Calculated properties

- gaseous NiOCl⁻, triplet, anion of: chlorooxonickel: ωB97X-D3(BJ) Hirshfeld charge on the Ni atom -0.01 e, Hirshfeld charge on the O atom -0.55 e, Hirshfeld charge on the Cl atom -0.44 e, Hirshfeld spin population on the Ni atom 1.29, Hirshfeld spin population on the O atom 0.65, Hirshfeld spin population on the Cl atom 0.06
- gaseous Ni(CO)4, name: tetracarbonylnickel: ωB97X-D3(BJ) Hirshfeld charge on the Ni atom -0.06 e, Hirshfeld charge on each carbonyl ligand 0.01 e